## chalcopyrite lithium thioindate
r2SCAN meta-GGA results
hole effective mass (harmonic mean over directions): 0.704 m_e

## Al4Se3O2 in C2/m
DFT (PBEsol) results
calculated Eg: 0.00 eV